CoNiCu2 in P3m1 | MS-B86bl | N(E) within ~0.4 eV of EF 0.679 states/eV per atom | spin polarisation near the Fermi level -53.32 % | highest spin magnetic moment among all atomic sites 1.857 μ_B
MoPd6Zn in P4/mmm, neutral interstitial B atom, supercell size: 32 atoms | SG4 | N(E) within ~0.4 eV of EF 0.597 states/eV per atom
Ag3Cd2BiO6 in C2/m | WC | N(E) within ~0.4 eV of EF 0.293 states/eV per atom
scandium monotelluride(11-20) slab in P6_3/mmc, film 10.2 angstroms in thickness | HISS | N(E) within ~0.4 eV of EF 0.533 states/eV per atom
LaAg4Si2 in P2/m | OFR2 | N(E) within ~0.4 eV of EF 0.342 states/eV per atom
Zr5GaSn3 in P6_3/mcm, Ti-for-Zr substitution (8-fold site), 1 of 20 replaced | HSE06 hybrid DFT | N(E) within ~0.4 eV of EF 0.505 states/eV per atom
B3N2As in P3m1, neutral vacancy on the N sublattice (site 3 of 4), supercell size: 48 atoms | r2SCAN meta-GGA | N(E) within ~0.4 eV of EF 0.076 states/eV per atom
Cs2NbBr2I4 in I4/mmm, neutral Br interstitial, supercell size: 36 atoms | HSE06 hybrid DFT | N(E) within ~0.4 eV of EF 0.332 states/eV per atom